When a substrate-free ZrO2 film 8 cation layers thick, cut parallel to the (100) plane of the tetragonal P42/nmc crystal (indexed with a = 3.6 Å, b = 3.6 Å, c = 5.2 Å, coverage of 1 H2O per 37 Å² on each surface) is calculated with one-shot HSE06 on r2SCAN+rVV10 orbitals and geometries (remark: not checked against measurements; it may have no barrier to the lower form; sensitive to the arrangement of H; only metastable; the k-mesh can miss a band edge), the χ (bulk CBM, two-surface average) is 1.69 eV.
When an m-Hf0.5Zr0.5O2 (010) slab in vacuum (P21/c, 6 cation layers) (Hf/Zr in alternate layers, double-sided adsorption, 2 HCl per side, cell area 27 Å²) is calculated with one-shot HSE06 on r2SCAN+rVV10 orbitals and geometries (remark: not checked against measurements; sensitive to the arrangement of H; the k-mesh can miss a band edge), the χ (bulk CBM, two-surface average) is 3.76 eV.